r2SCAN+rVV10 predicts that the polar Pca2₁ phase of ZrO2 with 6.25 cat.% Ge (film orientation (001), biaxial strain -2%, one Zr30Ge2O64 SQS, switching path: uniform, via Pbcm, oxygen through the cation planes) has a mean anion displacement relative to the cations of 0.763 Å and an anion effective charge Z_eff averaged over its displacement of -1.99 e.
r2SCAN-D4//PBE0-D3(BJ) gives the gas-phase reaction PH2(OEt) → PH3 + MeCHO (remark: not checked against measurements) a one-step enthalpic barrier at 298 K of 304.7 kJ/mol.